Task: estimate the DFT (r2SCAN) result for ε-titanium monoxide(101̄0) (d_slab = 7.1 Å) (remark: doubtful: it includes the strain energy of another functional's geometry).
Answer: specific surface energy 2.2 J m-2

Q: What does DFT-PBEsol give for tetragonal rutile tin dioxide(001) (d_slab = 8.1 Å) (remark: doubtful: it includes the strain energy of another functional's geometry)?
A: The specific surface energy is 2.1 J m-2.

Task: estimate the rev-vdW-DF2 result for the (100) surface of C54 TiGe2 in Fddd (3.7 Å film).
Answer: specific surface energy 1.5 J m-2

Task: estimate the MACE-MPA-0 (machine-learned potential) result for the (010) surface of alpha-HGaO2 in Pnma (6.0 Å film).
Answer: specific surface energy 0.9 J m-2

Task: estimate the PET-OMat-S (machine-learned potential) result for TiNb₃Ru₆Al₂(101̄0) in P3̄m1 (d_slab = 7.5 Å).
Answer: specific surface energy 2.5 J m-2

Task: estimate the DFT-PBEsol result for hexagonal zinc telluride(101̄0) in P6₃mc (d_slab = 14.8 Å).
Answer: specific surface energy 0.3 J m-2
Experiment gives ZnTe (F-43m) a surface energy of 0.56 J/m² ((110) face, fracture energy, fracture experiments).

Q: What does DFT-PBE give for BaNCSCl(010) in P2₁/m (d_slab = 7.0 Å)?
A: The specific surface energy is 0.3 J m-2.

Q: What does PET-OMAD-S (machine-learned potential) give for the (010) surface of nickel monosilicide (NiSi) in Pmmn (d_slab = 6.5 Å)?
A: The specific surface energy is 1.9 J m-2.

Task: estimate the DFT-PBEsol result for the (001) surface of gallium niobate (GaNbO₄) in C2/m (d_slab = 12.6 Å).
Answer: specific surface energy 0.7 J m-2

Q: What does DFT-PBE give for wurtzite beryllium telluride(112̄0) (d_slab = 4.0 Å)?
A: The specific surface energy is 0.3 J m-2.

Q: What does PET-OMat-S (machine-learned potential) give for B1 lead telluride(110) (d_slab = 11.5 Å)?
A: The specific surface energy is 0.3 J m-2.

Task: estimate the BLYP result for ordered In₀.₅Al₀.₅N(110) in I4̄2d (d_slab = 8.2 Å) (remark: doubtful: it includes the strain energy of another functional's geometry).
Answer: specific surface energy 1.6 J m-2

Q: What does vdW-DF-C09 give for the (010) surface of tantalum pentoxide (Ta₂O₅) in Pmmn (d_slab = 13.0 Å) (remark: doubtful: it includes the strain energy of another functional's geometry)?
A: The specific surface energy is 1.0 J m-2.

Q: What does DFT-PBEsol give for Co₃Al₄(001) in C2/m (d_slab = 13.5 Å)?
A: The specific surface energy is 1.9 J m-2.

Task: estimate the optB86b-vdW result for the (101) surface of CdIn2Se4 in I-42m (10.6 Å film) (remark: doubtful: it includes the strain energy of another functional's geometry).
Answer: specific surface energy 0.6 J m-2

Task: estimate the DFT-PBE result for the (100) surface of In3Ga2As5 in I-4m2 (6.4 Å film).
Answer: specific surface energy 0.5 J m-2